DFT results

| Crystal | Symmetry | System | Functional | Remark | Result |
|---|---|---|---|---|---|
| SnPbTe₂ | P4/nmm, tetragonal | (001) surface plane | r²SCAN+rVV10 | - | specific surface energy 0.31 J/m^2 |
| ErCsSiS₄ | P2₁2₁2₁, orthorhombic | - | r²SCAN+rVV10 | 4f levels left out | calculated band-gap energy 3.30 eV |
| RhNiSr₃ | R3m, rhombohedral | (0001) surface plane | r²SCAN+rVV10 | - | specific surface energy 0.36 J/m^2 |
| Mo₆AlS₈ | P1, triclinic | (11̄0) surface plane | RPBE | - | ΔE_H (RPBE) 0.14 eV |